a regular Si-O bond near the interface of HfO2/nitrided SiO2 on Si(001), 1.4 Å into the amorphous SiO2 from interface 2, the first interface of SiO2 with HfO2, total charge 0, reaction: Si-O + H2O → Si-OH + H-O
functional: r²SCAN+rVV10 + transition-state theory with a kT/h prefactor
remark: one path at one site in one model; not checked against measurements
log10 of the zero-point-corrected reverse rate per second (at 125 °C): 7.5
log10 of the zero-point-corrected reverse rate per second (at 400 °C): 9.9